Computed values

CdCl2 (Fdd2, orthorhombic); HISS+SOC; theoretical energy band gap: 5.39 eV [experimental value: CdCl2 (phase not stated): band gap = 6.7 eV (35 K, approximate, onset of interband transition above exciton peak, reflectance)]